Computed values

When an N vacancy near the Si₃N₄-on-Si(001) interface after H addition to the defect (3.7 Å into the amorphous Si3N4 from interface 1) is calculated with DFT-HSE06 (remark: one site in one model; not checked against measurements), the binding energy (positive if bound) relative to interstitial H 4.3 Å into the amorphous Si3N4 (Fermi level at the VBM of Si) is -0.38 eV, the binding energy (positive if bound) relative to interstitial H 4.3 Å into the amorphous Si3N4 (Fermi level at mid-gap of Si) is 0.75 eV and the binding energy (positive if bound) relative to interstitial H 4.3 Å into the amorphous Si3N4 (Fermi level at the CBM of Si) is 0.97 eV.